Calculated properties

TiSi$_{2}$O$_{6}$ [C222] was studied in HSE06 hybrid DFT, where its calculated band gap E$_{g}$ equals 6.03 eV.
Within r2SCAN meta-GGA, ordered Sn$_{0.5}$Ge$_{2.5}$N$_{4}$ [Pm] ((001) biaxial strain, ε$_{∥}$ = -3.6%, ε$_{⊥}$ = 0) is found to have a calculated band gap E$_{g}$ of 2.35 eV.
Within WC, GeSb$_{2}$Se$_{4}$ [I$\bar{4}$m2] is found to have a calculated band gap E$_{g}$ of 0.00 eV.
HgZnMgTe$_{3}$ [Imm2] (biaxial ε$_{∥}$ = +2%, (001) plane) was studied in DFT (PBEsol), where its calculated band gap E$_{g}$ equals 0.71 eV.
Na2Zn2CSe [P4mm] (-1.2% uniaxial strain along [001]) was studied in vdW-DF-cx, where its calculated band gap E$_{g}$ equals 0.69 eV.
Within HSE06@PBE, RbAsF$_{6}$ [R$\bar{3}$] (at a pressure of 12 GPa) is found to have a calculated band gap E$_{g}$ of 7.60 eV.
double perovskite Pb$_{2}$ScSbO$_{6}$ (biaxial ε$_{∥}$ = +4.5%, (001) plane) was studied in HSE06 hybrid DFT, where its calculated band gap E$_{g}$ equals 3.26 eV.
Within DFT (PBE), a freestanding sheet of ScBiSeTe$_{2}$ (uniaxial ε = +4.8% along the shortest lattice translation) is found to have a calculated band gap E$_{g}$ of 0.76 eV.
Within GW (G0W0 from PBE), ordered Ge$_{0.25}$Si$_{0.75}$O$_{2}$ [P2/m] is found to have a calculated band gap E$_{g}$ of 6.55 eV.
When unstrained Zr2Fe (C16, I4/mcm) is measured, the band gap is 0 eV (a metal, no gap). Within DFT (PBEsol), Zr2Fe [I4/mcm] (+2.25% shear strain between [001] and [110]) is found to have a calculated band gap E$_{g}$ of 0.00 eV.
siderite (iron carbonate) [No. 167] (on the lattice of MnCO3) was studied in r2SCAN+rVV10, where its calculated band gap E$_{g}$ equals 0.00 eV.
Within PBE0, SnHfSSe$_{3}$ [P3m1] (biaxial ε$_{∥}$ = -1%, (0001) plane) is found to have a calculated band gap E$_{g}$ of 1.66 eV.
Experiment gives NiPS3 (C2/m) an optical gap of 1.6 eV (monoclinic). NiPS$_{3}$ [C2/m] was studied in PBE0, where its calculated band gap E$_{g}$ equals 3.36 eV.
Measurements on ZnSe (zincblende, F-43m) find a band gap of 2.67 eV. Within HSE06@PBE, 4H-ZnSe [P63mc] is found to have a calculated band gap E$_{g}$ of 2.15 eV.
In the lab, AsI3 (R-3) at ambient pressure shows a band gap of 2.31 eV (90 K, indirect, optical absorption). AsI$_{3}$ [R$\bar{3}$] (at a pressure of 1 GPa) was studied in rev-vdW-DF2, where its calculated band gap E$_{g}$ equals 1.83 eV.
Na$_{4}$TeO$_{5}$ [P$\bar{1}$] (at a pressure of 16 GPa) was studied in HSE06@PBE, where its calculated band gap E$_{g}$ equals 4.42 eV.
Within revPBE+D3(BJ), Mg4As2Te [P-6m2] (on the lattice of Mg4As2Se) is found to have a calculated band gap E$_{g}$ of 0.95 eV.
In experiments on unstrained Se (P3121), the band gap is 1.86 eV. trigonal Se [P3$_{2}$21] (biaxial ε$_{∥}$ = -2%, (0001) plane) was studied in r2SCAN+D3(BJ), where its calculated band gap E$_{g}$ equals 0.91 eV.
Within HSE06@PBE, lithium formate monohydrate (LiCH$_{3}$O$_{3}$) (at a pressure of 4 GPa) is found to have a calculated band gap E$_{g}$ of 7.10 eV.
Within HSE06@PBE, SnHfSr$_{2}$O$_{6}$ [I4/m] (uniaxial strain ε = +1% along [110]) is found to have a calculated band gap E$_{g}$ of 6.25 eV.
PdPtNi6 [Pmm2] (spins alternating (100) planes) was studied in DFT (PBEsol), where its calculated band gap E$_{g}$ equals 0.00 eV.
AlB$_{3}$N$_{4}$ [Imm2] (at a pressure of 1 GPa) was studied in PBE0, where its calculated band gap E$_{g}$ equals 4.51 eV.
ZrTaN2 [P-6m2] (-2.25% uniaxial strain along [11-20], other dimensions held) was studied in DFT (PBE), where its calculated band gap E$_{g}$ equals 0.00 eV.
Within LDA (VWN), HgMg$_{5}$ [P2/m] (in the Mg$_{5}$Zn lattice) is found to have a calculated band gap E$_{g}$ of 0.00 eV.